Tl2ZrI2Br4 [C2/m, No. 12]
functional: r2SCAN+rVV10
electrons per atom (filled shells, Br 4p): 5.3
band centre from the valence band top (filled shells, Br 4p): -1.87 eV

L12 Ni3Ge [Pm-3m]
functional: r2SCAN
electrons per atom (filled shells, Ni 3d): 8.9
band centre from the Fermi level (filled shells, Ni 3d): -2.00 eV
electrons per atom (filled shells, Ge 4s): 1.5
band centre from the Fermi level (filled shells, Ge 4s): -9.83 eV
electrons per atom (filled shells, Ge 4p): 3.0
band centre from the Fermi level (filled shells, Ge 4p): -4.99 eV

LiTiVSe4 [Cm, No. 8]
functional: r2SCAN
electrons per atom (filled shells, Ti 3d): 2.6
band centre from the Fermi level (filled shells, Ti 3d): -2.99 eV
electrons per atom (filled shells, V 3d): 3.7
band centre from the Fermi level (filled shells, V 3d): -1.89 eV
electrons per atom (filled shells, Se 4p): 4.7
band centre from the Fermi level (filled shells, Se 4p): -3.03 eV

NaTlUBr6 [P-31c, No. 163]
functional: r2SCAN+U
electrons per atom (filled shells, Tl 6s): 2.0
band centre from the valence band top (filled shells, Tl 6s): -3.68 eV
electrons per atom (filled shells, Tl 6p): 0.7
electrons per atom (filled shells, U 6d): 2.2
electrons per atom (filled shells, U 5f): 2.8
band centre from the valence band top (filled shells, U 5f): -0.83 eV

Tb2Cu(SO4)2(OH)4 [P21/c, No. 14]
functional: r2SCAN+U
electrons per atom (filled shells, S 3p): 1.2
band centre from the valence band top (filled shells, S 3p): -6.94 eV
electrons per atom (filled shells, O 2p): 4.9
band centre from the valence band top (filled shells, O 2p): -3.49 eV

LaNi4CuGa2 [R-3m, No. 166]
functional: r2SCAN
electrons per atom (filled shells, La 5d): 2.3
band centre from the Fermi level (filled shells, La 5d): -1.98 eV
electrons per atom (filled shells, La 4f): 0.2
band centre from the Fermi level (filled shells, La 4f): -1.38 eV
electrons per atom (filled shells, Ni 3d): 8.9
band centre from the Fermi level (filled shells, Ni 3d): -1.84 eV

VNiSb [P4/nmm, No. 129]
functional: r2SCAN
electrons per atom (filled shells, V 3d): 4.0
band centre from the Fermi level (filled shells, V 3d): -1.88 eV
electrons per atom (filled shells, Ni 3d): 8.9
band centre from the Fermi level (filled shells, Ni 3d): -2.03 eV
electrons per atom (filled shells, Sb 5s): 1.7
band centre from the Fermi level (filled shells, Sb 5s): -10.03 eV

V4O3F5 [Cm, No. 8]
functional: r2SCAN+U
electrons per atom (filled shells, V 3d): 3.2
band centre from the valence band top (filled shells, V 3d): -2.48 eV
electrons per atom (filled shells, O 2p): 5.0
band centre from the valence band top (filled shells, O 2p): -4.61 eV
electrons per atom (filled shells, F 2p): 5.6
band centre from the valence band top (filled shells, F 2p): -7.21 eV